Simulation summary

a free-standing (111) film of 6 cation layers cut from polar orthorhombic (Pca21) HfO2 (polar axis c, 1×2 cell, with 2 × (OH⁻ added on the positive face and H⁺ added on the negative face), doped with 2 Y for Hf and 1 O vacancy per 90 Å² cell, dopants in the outermost cation layer at the polarization's positive face) was studied in one-shot HSE06 on r2SCAN+rVV10 orbitals and geometries (remark: the same calculation in r2SCAN+rVV10 missed its lab check), where its ΔE_seg of Y from the middle of the slab (favorable if < 0) equals -1.762 eV per Y. Within one-shot HSE06 on r2SCAN+rVV10 orbitals and geometries, an isolated slab with 6 metal-atom layers built from bulk P21/c Hf0.5Zr0.5O2 in the (001) orientation (planes alternating Hf and Zr, 2×1 in-plane supercell, unpassivated, 2 Y substituting Hf plus 1 O vacancy per 53 Å² surface cell, dopants in the top cation layer at the lower-vacuum-level face of the undoped film) (remark: the same calculation in r2SCAN+rVV10 missed its lab check) is found to have a ΔE_seg of Y from the middle of the slab (favorable if < 0) of -0.714 eV per Y. Within r2SCAN on r2SCAN+rVV10 geometries, a free-standing (111) film of 6 cation layers cut from monoclinic (P21/c) ZrO2 (bare, doped with 2 Y for Zr and 1 O vacancy per 49 Å² cell, dopants in the outermost cation layer) (remark: the same calculation in r2SCAN+rVV10 missed its lab check) is found to have a ΔE_seg of Y from the middle of the slab (favorable if < 0) of -0.849 eV per Y.